Relaxed structures from a DFT study of the reaction N-H* + InMe3 → N-InMe2* + CH4 (first ligand exchange) on θ-TaN(0001), with a full layer of NH in the places of the next N

They can include metastable forms and reference structures, such as a clean host or a free molecule. Learned potentials proposed many of the starting structures, and made any amorphous part.

A slab (C3H21InN48Ta48, net moment 0.2 μB), relaxed in r2SCAN+rVV10 with the first 36 atoms held:
121
Lattice="10.1499 0 0 -5.0749 8.79 0 0 0 27.5" pbc="T T F"
Ta 0 0 6
Ta 5.075 0 6
Ta 2.537 1.465 6
Ta 7.612 1.465 6
Ta 0 2.93 6
Ta 5.075 2.93 6
Ta -2.537 4.395 6
Ta 2.537 4.395 6
Ta 0 5.86 6
Ta 5.075 5.86 6
Ta -2.537 7.325 6
Ta 2.537 7.325 6
N 3.383 0 7.44
N 8.458 0 7.44
N 0.846 1.465 7.44
N 5.921 1.465 7.44
N -1.692 2.93 7.44
N 3.383 2.93 7.44
N 0.846 4.395 7.44
N 5.921 4.395 7.44
N -1.692 5.86 7.44
N 3.383 5.86 7.44
N -4.229 7.325 7.44
N 0.846 7.325 7.44
Ta 0 0 8.88
Ta 5.075 0 8.88
Ta 2.537 1.465 8.88
Ta 7.612 1.465 8.88
Ta 0 2.93 8.88
Ta 5.075 2.93 8.88
Ta -2.537 4.395 8.88
Ta 2.537 4.395 8.88
Ta 0 5.86 8.88
Ta 5.075 5.86 8.88
Ta -2.537 7.325 8.88
Ta 2.537 7.325 8.88
N 3.383 0 10.314
N 8.458 0 10.314
N 0.846 1.465 10.314
N 5.92 1.465 10.314
N -1.692 2.93 10.314
N 3.384 2.93 10.314
N 0.846 4.395 10.313
N 5.922 4.395 10.315
N -1.692 5.859 10.314
N 3.384 5.86 10.314
N -4.23 7.326 10.314
N 0.846 7.325 10.315
Ta -0.001 0.002 11.769
Ta 2.537 1.465 11.769
Ta 7.612 1.467 11.77
Ta -0.001 2.932 11.769
Ta 5.077 2.931 11.769
Ta -2.536 4.395 11.775
Ta 2.539 4.395 11.769
Ta -0.001 5.858 11.769
Ta 5.077 5.859 11.77
Ta -2.538 7.324 11.77
Ta 2.537 7.325 11.77
Ta -0.001 8.789 11.769
N 8.454 0.004 13.174
N 0.846 1.465 13.172
N 5.923 1.462 13.173
N 3.383 2.933 13.174
N 8.456 2.93 13.178
N 0.851 4.395 13.172
N 5.922 4.396 13.177
N -1.693 5.86 13.179
N 3.383 5.858 13.174
N -4.227 7.328 13.173
N 0.846 7.325 13.173
N -1.695 8.786 13.174
Ta 0.001 0.021 14.637
Ta 2.522 1.468 14.636
Ta 7.606 1.467 14.636
Ta 0.001 2.938 14.632
Ta 5.088 2.941 14.634
Ta 2.545 4.395 14.639
Ta 5.088 5.85 14.635
Ta 0.001 5.852 14.634
Ta -2.542 7.323 14.636
Ta 2.521 7.322 14.638
Ta 0.001 8.769 14.638
Ta -2.533 4.395 14.664
N 3.384 0.013 15.867
N 0.844 1.468 15.869
N 5.901 1.455 15.864
N -1.681 2.915 15.876
N 3.394 2.918 15.867
N 0.856 4.393 15.869
N 5.909 4.392 15.874
N -1.687 5.877 15.877
N 3.394 5.87 15.866
N 0.842 7.321 15.87
N 5.904 7.337 15.863
N 3.385 8.779 15.866
H 3.395 0.035 16.879
H 0.859 1.444 16.88
H 5.871 1.454 16.876
H 8.544 2.753 16.87
H 3.393 2.898 16.88
H 0.861 4.378 16.881
H 5.733 4.406 16.868
H 3.393 5.882 16.879
H -1.588 6.019 16.872
H 0.851 7.344 16.882
H 5.894 7.351 16.875
H 3.397 8.763 16.879
H 7.547 1.615 18.535
H -0.05 5.693 18.518
H 5.307 5.846 18.518
H -0.914 2.08 18.829
In -2.489 4.383 18.799
H -1.306 6.906 18.842
H 4.877 4.155 18.853
C 8.198 2.287 19.096
C 5.575 4.959 19.095
C -0.952 5.905 19.094
H 8.074 2.066 20.16
H 5.455 5.2 20.155
H -0.685 5.899 20.154

A slab (C3H21InN48Ta48, net moment 0.1 μB), relaxed in r2SCAN+rVV10 with the first 36 atoms held:
121
Lattice="10.1499 0 0 -5.0749 8.79 0 0 0 27.5" pbc="T T F"
Ta 0 0 6
Ta 5.075 0 6
Ta 2.537 1.465 6
Ta 7.612 1.465 6
Ta 0 2.93 6
Ta 5.075 2.93 6
Ta -2.537 4.395 6
Ta 2.537 4.395 6
Ta 0 5.86 6
Ta 5.075 5.86 6
Ta -2.537 7.325 6
Ta 2.537 7.325 6
N 3.383 0 7.44
N 8.458 0 7.44
N 0.846 1.465 7.44
N 5.921 1.465 7.44
N -1.692 2.93 7.44
N 3.383 2.93 7.44
N 0.846 4.395 7.44
N 5.921 4.395 7.44
N -1.692 5.86 7.44
N 3.383 5.86 7.44
N -4.229 7.325 7.44
N 0.846 7.325 7.44
Ta 0 0 8.88
Ta 5.075 0 8.88
Ta 2.537 1.465 8.88
Ta 7.612 1.465 8.88
Ta 0 2.93 8.88
Ta 5.075 2.93 8.88
Ta -2.537 4.395 8.88
Ta 2.537 4.395 8.88
Ta 0 5.86 8.88
Ta 5.075 5.86 8.88
Ta -2.537 7.325 8.88
Ta 2.537 7.325 8.88
N 3.383 0.001 10.314
N 8.458 0 10.314
N 0.846 1.465 10.315
N 5.92 1.465 10.314
N -1.692 2.93 10.314
N 3.384 2.929 10.314
N 0.846 4.395 10.313
N 5.921 4.395 10.314
N -1.692 5.86 10.314
N 3.384 5.86 10.313
N -4.229 7.326 10.314
N 0.845 7.325 10.314
Ta -0.002 0.001 11.769
Ta 2.537 1.467 11.77
Ta 7.611 1.466 11.769
Ta -0.001 2.932 11.771
Ta 5.077 2.931 11.77
Ta -2.536 4.394 11.771
Ta 2.538 4.396 11.769
Ta 0 5.858 11.77
Ta 5.076 5.86 11.769
Ta -2.537 7.324 11.769
Ta 2.536 7.324 11.769
Ta -0.001 8.789 11.77
N 3.383 0 13.175
N 8.457 0 13.172
N 0.844 1.468 13.176
N 5.919 1.462 13.174
N 3.384 2.931 13.174
N 8.458 2.927 13.175
N 0.848 4.394 13.174
N 5.923 4.396 13.175
N -1.693 5.862 13.174
N 3.386 5.86 13.173
N -4.229 7.325 13.173
N 0.844 7.324 13.174
Ta 10.134 0.007 14.636
Ta 2.533 1.482 14.64
Ta 7.605 1.462 14.63
Ta -0.002 2.933 14.644
Ta 5.086 2.941 14.64
Ta -2.532 4.393 14.645
Ta 2.545 4.398 14.632
Ta 0 5.854 14.641
Ta 5.083 5.858 14.637
Ta -2.532 7.315 14.632
Ta 2.529 7.322 14.636
Ta 0.001 8.776 14.64
N 3.37 0.009 15.865
N 0.85 1.452 15.87
N 5.908 1.461 15.867
N 3.39 2.926 15.868
N 8.458 2.919 15.873
N 0.857 4.395 15.868
N 5.922 4.4 15.875
N -1.693 5.863 15.87
N 3.39 5.866 15.868
N -4.227 7.341 15.864
N 0.845 7.323 15.873
N 3.379 8.786 15.867
H 3.355 0.018 16.878
H 0.863 1.41 16.881
H 5.899 1.454 16.88
H 8.376 2.78 16.871
H 3.387 2.907 16.88
H 0.967 4.385 16.873
H 5.891 4.411 16.885
H 3.394 5.869 16.88
H -1.75 6.008 16.869
H 0.863 7.342 16.885
H -4.225 7.362 16.876
H 3.394 8.776 16.879
H 1.352 2.865 18.511
H 6.725 3.119 18.502
H -0.773 7.114 18.593
H 7.933 1.863 18.838
H -2.484 6.692 18.815
In -0.966 4.354 18.869
H 1.814 4.533 18.906
C 7.602 2.869 19.102
C 1.109 3.73 19.129
C -1.464 6.462 19.13
H 7.303 2.862 20.153
H 1.241 3.445 20.176
H -1.382 6.689 20.197

A slab (C3H21InN48Ta48, net moment 0.4 μB), relaxed in r2SCAN+rVV10 with the first 36 atoms held:
121
Lattice="10.1499 0 0 -5.0749 8.79 0 0 0 27.5" pbc="T T F"
Ta 0 0 6
Ta 5.075 0 6
Ta 2.537 1.465 6
Ta 7.612 1.465 6
Ta 0 2.93 6
Ta 5.075 2.93 6
Ta -2.537 4.395 6
Ta 2.537 4.395 6
Ta 0 5.86 6
Ta 5.075 5.86 6
Ta -2.537 7.325 6
Ta 2.537 7.325 6
N 3.383 0 7.44
N 8.458 0 7.44
N 0.846 1.465 7.44
N 5.921 1.465 7.44
N -1.692 2.93 7.44
N 3.383 2.93 7.44
N 0.846 4.395 7.44
N 5.921 4.395 7.44
N -1.692 5.86 7.44
N 3.383 5.86 7.44
N -4.229 7.325 7.44
N 0.846 7.325 7.44
Ta 0 0 8.88
Ta 5.075 0 8.88
Ta 2.537 1.465 8.88
Ta 7.612 1.465 8.88
Ta 0 2.93 8.88
Ta 5.075 2.93 8.88
Ta -2.537 4.395 8.88
Ta 2.537 4.395 8.88
Ta 0 5.86 8.88
Ta 5.075 5.86 8.88
Ta -2.537 7.325 8.88
Ta 2.537 7.325 8.88
N 3.383 -0.001 10.313
N 8.458 0 10.313
N 0.845 1.465 10.313
N 5.921 1.465 10.315
N -1.693 2.931 10.315
N 3.384 2.93 10.313
N 0.845 4.395 10.315
N 5.923 4.395 10.315
N -1.692 5.858 10.315
N 3.384 5.86 10.313
N -4.229 7.325 10.315
N 0.845 7.324 10.313
Ta -0.001 0.001 11.767
Ta 2.537 1.465 11.769
Ta 7.612 1.467 11.769
Ta -0.001 2.931 11.769
Ta 5.077 2.931 11.769
Ta -2.537 4.395 11.779
Ta 2.539 4.395 11.767
Ta -0.001 5.859 11.769
Ta 5.077 5.86 11.769
Ta -2.538 7.323 11.769
Ta 2.537 7.325 11.769
Ta -0.001 8.789 11.767
N 3.378 0.003 13.172
N 0.851 1.468 13.172
N 5.92 1.463 13.169
N -1.696 2.937 13.183
N 3.383 2.925 13.172
N 0.848 4.395 13.169
N 5.928 4.395 13.183
N -1.696 5.853 13.183
N 3.383 5.866 13.172
N -4.231 7.327 13.169
N 0.851 7.322 13.172
N 3.379 8.787 13.172
Ta 5.078 0.006 14.632
Ta 2.537 1.465 14.638
Ta 7.592 1.467 14.635
Ta 0.009 2.948 14.635
Ta 5.086 2.913 14.635
Ta 2.531 4.395 14.632
Ta 0.009 5.842 14.635
Ta 5.086 5.876 14.635
Ta -2.557 7.324 14.635
Ta 2.537 7.325 14.639
Ta -5.072 8.785 14.632
Ta -2.537 4.395 14.683
N 8.464 0.012 15.866
N 0.832 1.466 15.866
N 5.913 1.453 15.855
N -1.673 2.898 15.889
N 3.39 2.941 15.866
N 0.86 4.395 15.855
N 5.883 4.395 15.888
N 3.391 5.848 15.866
N -1.674 5.892 15.888
N -4.237 7.338 15.855
N 0.832 7.324 15.867
N -1.686 8.778 15.866
H 8.482 0.015 16.879
H 5.91 1.447 16.865
H 0.819 1.452 16.879
H -1.565 2.71 16.878
H 3.384 2.958 16.878
H 0.866 4.395 16.865
H 5.669 4.395 16.878
H 3.384 5.829 16.879
H -1.566 6.079 16.878
H -4.24 7.343 16.865
H 0.818 7.337 16.88
H -1.669 8.774 16.879
H 7.086 1.667 18.565
H 5.538 2.55 18.591
H 0.097 3.515 18.586
H 0.088 5.297 18.571
H 5.518 6.21 18.566
H -3.093 7.11 18.586
In -2.536 4.391 18.66
C 6.552 2.518 18.992
C -0.382 4.407 18.993
C 6.523 6.248 18.991
H 6.482 2.362 20.072
H -0.212 4.418 20.073
H 6.426 6.391 20.071

A slab (C2H17InN48Ta48, net moment 0.3 μB), relaxed in r2SCAN+rVV10 with the first 36 atoms held:
116
Lattice="10.1499 0 0 -5.0749 8.79 0 0 0 27.5" pbc="T T F"
Ta 0 0 6
Ta 5.075 0 6
Ta 2.537 1.465 6
Ta 7.612 1.465 6
Ta 0 2.93 6
Ta 5.075 2.93 6
Ta -2.537 4.395 6
Ta 2.537 4.395 6
Ta 0 5.86 6
Ta 5.075 5.86 6
Ta -2.537 7.325 6
Ta 2.537 7.325 6
N 3.383 0 7.44
N 8.458 0 7.44
N 0.846 1.465 7.44
N 5.921 1.465 7.44
N -1.692 2.93 7.44
N 3.383 2.93 7.44
N 0.846 4.395 7.44
N 5.921 4.395 7.44
N -1.692 5.86 7.44
N 3.383 5.86 7.44
N -4.229 7.325 7.44
N 0.846 7.325 7.44
Ta 0 0 8.88
Ta 5.075 0 8.88
Ta 2.537 1.465 8.88
Ta 7.612 1.465 8.88
Ta 0 2.93 8.88
Ta 5.075 2.93 8.88
Ta -2.537 4.395 8.88
Ta 2.537 4.395 8.88
Ta 0 5.86 8.88
Ta 5.075 5.86 8.88
Ta -2.537 7.325 8.88
Ta 2.537 7.325 8.88
N 3.383 0.001 10.314
N 8.458 -0.001 10.314
N 0.846 1.466 10.314
N 5.92 1.464 10.313
N -1.691 2.929 10.313
N 3.383 2.931 10.315
N 0.847 4.396 10.316
N 5.92 4.395 10.313
N -1.692 5.86 10.314
N 3.384 5.86 10.315
N -4.23 7.325 10.314
N 0.846 7.324 10.315
Ta 0 0.001 11.766
Ta 2.538 1.466 11.769
Ta 7.609 1.466 11.766
Ta 0.001 2.935 11.768
Ta 5.076 2.931 11.769
Ta 2.54 4.397 11.771
Ta 7.611 4.394 11.768
Ta 0 5.86 11.771
Ta 5.077 5.86 11.773
Ta -2.538 7.323 11.768
Ta 2.537 7.325 11.77
Ta -0.003 8.787 11.771
N 0.846 1.475 13.173
N 5.915 1.462 13.174
N -1.693 2.937 13.174
N 3.387 2.931 13.175
N 0.846 4.397 13.175
N 5.924 4.394 13.18
N -1.695 5.853 13.165
N 3.396 5.863 13.181
N 0.839 7.323 13.178
N 5.921 7.322 13.174
N -1.692 8.783 13.174
N 3.38 8.789 13.168
Ta 10.138 0.003 14.622
Ta 2.55 1.483 14.636
Ta 7.591 1.466 14.625
Ta 5.08 2.926 14.633
Ta 0.011 2.953 14.637
Ta 2.563 4.389 14.643
Ta -2.524 7.294 14.649
Ta 2.543 7.341 14.64
Ta -0.008 8.783 14.641
Ta 7.615 4.387 14.651
Ta -0.036 5.855 14.663
Ta 5.083 5.858 14.653
N -4.24 7.367 15.848
N 3.363 0.015 15.867
N 8.469 0.013 15.858
N 0.846 1.458 15.859
N 5.918 1.46 15.87
N 3.391 2.933 15.876
N 8.478 2.888 15.854
N 0.874 4.403 15.872
N -1.675 5.877 15.871
N 3.372 5.873 15.878
N 0.866 7.324 15.871
N 5.923 4.431 15.984
H 5.473 4.056 16.816
H 8.493 0.009 16.87
H 0.829 1.434 16.872
H 5.949 1.429 16.881
H 8.515 2.782 16.857
H 3.319 2.898 16.885
H 0.873 4.411 16.884
H 3.351 5.883 16.891
H 0.863 7.293 16.882
H -4.268 7.458 16.853
H -1.738 8.783 16.879
In -2.613 5.303 17.668
H -0.744 3.46 18.645
H -3.378 7.793 18.693
H 7.78 2.787 18.846
H 5.383 6.693 18.757
C -1.775 3.702 18.912
C -3.686 6.765 18.899
H -3.468 6.548 19.947
H -1.791 4.035 19.951

A slab (C2H17InN48Ta48, net moment 1.3 μB), relaxed in r2SCAN+rVV10 with the first 36 atoms held:
116
Lattice="10.1499 0 0 -5.0749 8.79 0 0 0 27.5" pbc="T T F"
Ta 0 0 6
Ta 5.075 0 6
Ta 2.537 1.465 6
Ta 7.612 1.465 6
Ta 0 2.93 6
Ta 5.075 2.93 6
Ta -2.537 4.395 6
Ta 2.537 4.395 6
Ta 0 5.86 6
Ta 5.075 5.86 6
Ta -2.537 7.325 6
Ta 2.537 7.325 6
N 3.383 0 7.44
N 8.458 0 7.44
N 0.846 1.465 7.44
N 5.921 1.465 7.44
N -1.692 2.93 7.44
N 3.383 2.93 7.44
N 0.846 4.395 7.44
N 5.921 4.395 7.44
N -1.692 5.86 7.44
N 3.383 5.86 7.44
N -4.229 7.325 7.44
N 0.846 7.325 7.44
Ta 0 0 8.88
Ta 5.075 0 8.88
Ta 2.537 1.465 8.88
Ta 7.612 1.465 8.88
Ta 0 2.93 8.88
Ta 5.075 2.93 8.88
Ta -2.537 4.395 8.88
Ta 2.537 4.395 8.88
Ta 0 5.86 8.88
Ta 5.075 5.86 8.88
Ta -2.537 7.325 8.88
Ta 2.537 7.325 8.88
N 3.383 0 10.314
N 8.458 0 10.314
N 0.845 1.465 10.314
N 5.92 1.464 10.315
N 3.384 2.93 10.313
N 8.457 2.929 10.315
N 0.845 4.395 10.313
N 5.921 4.394 10.315
N -1.691 5.86 10.315
N 3.385 5.86 10.313
N -4.229 7.326 10.314
N 0.846 7.326 10.314
Ta -0.001 0 11.769
Ta 2.536 1.466 11.767
Ta 7.61 1.464 11.77
Ta -0.003 2.933 11.77
Ta 5.075 2.93 11.769
Ta -2.536 4.395 11.771
Ta 2.537 4.398 11.767
Ta 0.002 5.861 11.771
Ta 5.079 5.86 11.77
Ta -2.536 7.325 11.769
Ta 2.537 7.323 11.77
Ta -0.002 8.788 11.772
N 0.838 1.474 13.173
N 5.914 1.456 13.178
N 3.383 2.93 13.168
N 8.456 2.931 13.176
N 0.843 4.399 13.176
N 5.926 4.399 13.176
N -1.685 5.86 13.168
N 3.392 5.862 13.173
N -4.225 7.321 13.174
N 0.845 7.323 13.181
N -1.691 8.789 13.173
N 3.382 8.789 13.173
Ta 10.13 -0.001 14.635
Ta 7.608 1.441 14.638
Ta 2.534 1.488 14.627
Ta -0.01 2.938 14.638
Ta 5.059 2.929 14.636
Ta 2.543 4.403 14.626
Ta 5.087 5.861 14.64
Ta -2.519 7.303 14.649
Ta 2.54 7.316 14.633
Ta -0.008 8.782 14.647
Ta -2.515 4.419 14.657
Ta 0.003 5.858 14.66
N 3.353 0.028 15.854
N 0.844 1.455 15.865
N 5.917 1.477 15.873
N 3.379 2.93 15.862
N 8.436 2.908 15.868
N 0.87 4.371 15.872
N 5.914 4.375 15.867
N -1.73 5.859 15.872
N 3.392 5.858 15.868
N -4.235 7.347 15.866
N 0.848 7.346 15.94
N 3.378 8.786 15.871
H 8.497 0.033 16.882
H 3.306 0.071 16.862
H 0.862 1.438 16.877
H 5.927 1.511 16.885
H 3.388 2.901 16.874
H 8.398 2.898 16.879
H 0.979 4.242 16.867
H 5.931 4.362 16.88
H 3.406 5.839 16.88
H -4.218 7.36 16.879
H 1.174 7.582 16.872
In -0.815 6.144 17.716
H -0.336 3.474 18.424
H -0.43 8.773 18.512
C -0.15 4.434 18.907
C -1.062 7.968 18.894
H -2.099 8.313 18.888
H 0.922 4.516 19.108
H -0.665 4.456 19.869
H -0.78 7.764 19.928

A slab (C2H17InN48Ta48, net moment 1.3 μB), relaxed in r2SCAN+rVV10 with the first 36 atoms held:
116
Lattice="10.1499 0 0 -5.0749 8.79 0 0 0 27.5" pbc="T T F"
Ta 0 0 6
Ta 5.075 0 6
Ta 2.537 1.465 6
Ta 7.612 1.465 6
Ta 0 2.93 6
Ta 5.075 2.93 6
Ta -2.537 4.395 6
Ta 2.537 4.395 6
Ta 0 5.86 6
Ta 5.075 5.86 6
Ta -2.537 7.325 6
Ta 2.537 7.325 6
N 3.383 0 7.44
N 8.458 0 7.44
N 0.846 1.465 7.44
N 5.921 1.465 7.44
N -1.692 2.93 7.44
N 3.383 2.93 7.44
N 0.846 4.395 7.44
N 5.921 4.395 7.44
N -1.692 5.86 7.44
N 3.383 5.86 7.44
N -4.229 7.325 7.44
N 0.846 7.325 7.44
Ta 0 0 8.88
Ta 5.075 0 8.88
Ta 2.537 1.465 8.88
Ta 7.612 1.465 8.88
Ta 0 2.93 8.88
Ta 5.075 2.93 8.88
Ta -2.537 4.395 8.88
Ta 2.537 4.395 8.88
Ta 0 5.86 8.88
Ta 5.075 5.86 8.88
Ta -2.537 7.325 8.88
Ta 2.537 7.325 8.88
N 3.383 0.001 10.314
N 8.458 -0.001 10.314
N 0.846 1.466 10.314
N 5.92 1.464 10.313
N -1.691 2.929 10.313
N 3.383 2.931 10.315
N 0.847 4.396 10.316
N 5.92 4.395 10.313
N -1.692 5.86 10.314
N 3.384 5.861 10.315
N -4.23 7.325 10.314
N 0.846 7.325 10.315
Ta 0 0.001 11.766
Ta 2.538 1.466 11.769
Ta 7.609 1.467 11.766
Ta 0.001 2.935 11.768
Ta 5.076 2.931 11.769
Ta 2.54 4.397 11.771
Ta 7.611 4.394 11.768
Ta 0 5.86 11.772
Ta 5.077 5.86 11.772
Ta -2.538 7.324 11.768
Ta 2.537 7.325 11.771
Ta -0.003 8.787 11.771
N 0.846 1.475 13.172
N 5.915 1.462 13.174
N -1.692 2.937 13.174
N 3.387 2.932 13.175
N 0.846 4.397 13.176
N 5.924 4.394 13.179
N -1.695 5.853 13.166
N 3.396 5.863 13.181
N 0.839 7.324 13.178
N 5.921 7.322 13.175
N -1.692 8.783 13.174
N 3.38 8.789 13.168
Ta 10.138 0.002 14.622
Ta 2.551 1.483 14.636
Ta 7.59 1.466 14.626
Ta 5.079 2.927 14.633
Ta 0.012 2.954 14.636
Ta 2.563 4.389 14.644
Ta -2.523 7.293 14.65
Ta 2.543 7.341 14.64
Ta -0.008 8.783 14.641
Ta 7.615 4.386 14.65
Ta -0.036 5.856 14.664
Ta 5.082 5.857 14.653
N -4.241 7.367 15.848
N 3.363 0.014 15.867
N 8.47 0.014 15.858
N 0.845 1.458 15.859
N 5.919 1.461 15.87
N 3.391 2.933 15.877
N 8.479 2.888 15.853
N 0.873 4.403 15.872
N -1.675 5.874 15.872
N 3.372 5.874 15.879
N 0.866 7.325 15.871
N 5.927 4.436 15.988
H 5.473 4.023 16.802
H 8.494 0.013 16.87
H 0.826 1.435 16.871
H 5.953 1.429 16.881
H 8.515 2.79 16.857
H 3.322 2.898 16.886
H 0.87 4.409 16.884
H 3.358 5.884 16.891
H 0.861 7.294 16.883
H -4.274 7.463 16.852
H -1.737 8.781 16.879
In -2.646 5.315 17.662
H -3.334 7.848 18.649
H -0.853 3.433 18.707
H 7.659 2.763 18.783
H 5.419 6.767 18.808
C -1.899 3.673 18.913
C -3.643 6.829 18.897
H -3.381 6.637 19.939
H -1.98 3.978 19.958

A slab (C2H17InN48Ta48, net moment 0.4 μB), relaxed in r2SCAN+rVV10 with the first 36 atoms held:
116
Lattice="10.1499 0 0 -5.0749 8.79 0 0 0 27.5" pbc="T T F"
Ta 0 0 6
Ta 5.075 0 6
Ta 2.537 1.465 6
Ta 7.612 1.465 6
Ta 0 2.93 6
Ta 5.075 2.93 6
Ta -2.537 4.395 6
Ta 2.537 4.395 6
Ta 0 5.86 6
Ta 5.075 5.86 6
Ta -2.537 7.325 6
Ta 2.537 7.325 6
N 3.383 0 7.44
N 8.458 0 7.44
N 0.846 1.465 7.44
N 5.921 1.465 7.44
N -1.692 2.93 7.44
N 3.383 2.93 7.44
N 0.846 4.395 7.44
N 5.921 4.395 7.44
N -1.692 5.86 7.44
N 3.383 5.86 7.44
N -4.229 7.325 7.44
N 0.846 7.325 7.44
Ta 0 0 8.88
Ta 5.075 0 8.88
Ta 2.537 1.465 8.88
Ta 7.612 1.465 8.88
Ta 0 2.93 8.88
Ta 5.075 2.93 8.88
Ta -2.537 4.395 8.88
Ta 2.537 4.395 8.88
Ta 0 5.86 8.88
Ta 5.075 5.86 8.88
Ta -2.537 7.325 8.88
Ta 2.537 7.325 8.88
N 3.384 0 10.313
N 8.458 0 10.314
N 0.845 1.466 10.313
N 5.921 1.464 10.314
N -1.692 2.93 10.314
N 3.383 2.93 10.314
N 0.846 4.395 10.314
N 5.92 4.394 10.314
N -1.692 5.861 10.315
N 3.384 5.859 10.314
N -4.229 7.325 10.314
N 0.847 7.325 10.314
Ta 0.002 0.001 11.768
Ta 2.536 1.463 11.768
Ta 7.612 1.465 11.769
Ta -0.002 2.933 11.77
Ta 5.075 2.928 11.768
Ta -2.538 4.396 11.769
Ta 2.538 4.395 11.769
Ta 0 5.861 11.769
Ta 5.078 5.86 11.771
Ta -2.538 7.327 11.772
Ta 2.539 7.324 11.769
Ta -0.001 8.787 11.771
N 8.458 0 13.17
N 0.842 1.472 13.172
N 5.916 1.455 13.175
N -1.69 2.936 13.174
N 3.384 2.929 13.17
N 0.84 4.396 13.174
N 5.922 4.395 13.175
N -1.694 5.865 13.168
N 3.395 5.859 13.176
N -4.226 7.325 13.179
N 0.845 7.324 13.175
N -1.694 8.787 13.179
Ta 0.004 0.008 14.629
Ta 7.621 1.45 14.635
Ta 2.528 1.466 14.629
Ta -0.006 2.94 14.64
Ta 5.057 2.916 14.633
Ta 2.547 4.38 14.635
Ta 5.088 5.858 14.644
Ta 2.559 7.333 14.633
Ta -0.004 8.778 14.643
Ta -2.529 4.422 14.65
Ta -0.027 5.866 14.65
Ta -2.538 7.326 14.662
N 3.391 0.027 15.898
N 0.84 1.474 15.867
N 5.931 1.468 15.869
N 3.384 2.925 15.866
N 8.443 2.914 15.867
N 0.867 4.4 15.867
N 5.913 4.361 15.863
N -1.671 5.824 15.866
N 3.375 5.852 15.87
N 0.879 7.314 15.863
N 5.894 7.332 15.899
N 3.387 8.787 15.866
H 8.423 0.002 16.877
H 3.445 0.262 16.881
H 0.836 1.482 16.879
H 5.953 1.494 16.881
H 8.421 2.915 16.879
H 3.399 2.96 16.877
H 5.912 4.313 16.873
H 0.877 4.421 16.879
H 3.341 5.847 16.882
H 0.919 7.293 16.873
H 5.66 7.404 16.88
In -2.079 6.525 17.763
H 5.436 5.844 18.356
H -0.183 8.472 18.37
C 6.38 5.729 18.89
C -0.543 7.585 18.892
H 6.54 4.662 19.071
H 0.308 6.918 19.054
H 6.308 6.226 19.858
H -0.931 7.877 19.869

A slab (C2H17InN48Ta48, net moment 1.1 μB), relaxed in r2SCAN+rVV10 with the first 36 atoms held:
116
Lattice="10.1499 0 0 -5.0749 8.79 0 0 0 27.5" pbc="T T F"
Ta 0 0 6
Ta 5.075 0 6
Ta 2.537 1.465 6
Ta 7.612 1.465 6
Ta 0 2.93 6
Ta 5.075 2.93 6
Ta -2.537 4.395 6
Ta 2.537 4.395 6
Ta 0 5.86 6
Ta 5.075 5.86 6
Ta -2.537 7.325 6
Ta 2.537 7.325 6
N 3.383 0 7.44
N 8.458 0 7.44
N 0.846 1.465 7.44
N 5.921 1.465 7.44
N -1.692 2.93 7.44
N 3.383 2.93 7.44
N 0.846 4.395 7.44
N 5.921 4.395 7.44
N -1.692 5.86 7.44
N 3.383 5.86 7.44
N -4.229 7.325 7.44
N 0.846 7.325 7.44
Ta 0 0 8.88
Ta 5.075 0 8.88
Ta 2.537 1.465 8.88
Ta 7.612 1.465 8.88
Ta 0 2.93 8.88
Ta 5.075 2.93 8.88
Ta -2.537 4.395 8.88
Ta 2.537 4.395 8.88
Ta 0 5.86 8.88
Ta 5.075 5.86 8.88
Ta -2.537 7.325 8.88
Ta 2.537 7.325 8.88
N 3.384 0 10.314
N 8.458 0 10.314
N 0.845 1.465 10.314
N 5.922 1.466 10.315
N -1.691 2.93 10.314
N 3.383 2.93 10.314
N 0.845 4.395 10.314
N 5.921 4.394 10.315
N -1.692 5.86 10.314
N 3.382 5.86 10.314
N 0.846 7.326 10.314
N 5.92 7.324 10.313
Ta 0.002 0 11.769
Ta 5.075 0.004 11.77
Ta 2.536 1.464 11.77
Ta 7.615 1.467 11.77
Ta 0.003 2.93 11.772
Ta 5.075 2.929 11.771
Ta -2.537 4.394 11.769
Ta 2.537 4.394 11.769
Ta 0 5.862 11.767
Ta 5.072 5.856 11.771
Ta -2.54 7.327 11.767
Ta 2.537 7.326 11.769
N 3.382 0.004 13.177
N 8.46 0.001 13.172
N 0.849 1.464 13.18
N 5.922 1.468 13.176
N -1.68 2.933 13.177
N 3.38 2.924 13.169
N 0.847 4.394 13.175
N 5.915 4.394 13.176
N -1.693 5.859 13.169
N 3.384 5.854 13.174
N 0.844 7.336 13.175
N 5.916 7.319 13.172
Ta 5.084 0.024 14.639
Ta 7.637 1.457 14.638
Ta 0.013 2.932 14.646
Ta -2.527 4.41 14.636
Ta -0.013 5.864 14.628
Ta 5.066 5.851 14.643
Ta -2.558 7.325 14.626
Ta 2.547 7.345 14.636
Ta -5.069 8.784 14.631
Ta 2.538 1.46 14.659
Ta 5.043 2.925 14.657
Ta 2.548 4.367 14.65
N 8.465 0.003 15.872
N 0.826 1.47 15.938
N 5.953 1.477 15.869
N 8.45 2.939 15.874
N 3.404 2.961 15.871
N 0.837 4.432 15.857
N 5.945 4.393 15.868
N -1.686 5.871 15.861
N 3.363 5.877 15.868
N 0.846 7.32 15.864
N 5.917 7.316 15.869
N -1.677 8.75 15.87
H 0.456 1.324 16.871
H 5.976 1.506 16.88
H 8.413 2.952 16.885
H 5.95 4.375 16.881
H 0.823 4.496 16.865
H -1.669 5.853 16.872
H 3.342 5.867 16.88
H -4.208 7.314 16.881
H 0.846 7.293 16.876
H -1.615 8.575 16.863
H 3.34 8.774 16.883
In 2.707 2.274 17.708
H 4.803 0.538 18.391
H 0.219 3.219 18.485
C 3.899 0.877 18.897
C 1.224 3.364 18.886
H 1.436 4.436 18.903
H 3.297 0 19.153
H 4.177 1.365 19.834
H 1.247 2.999 19.914
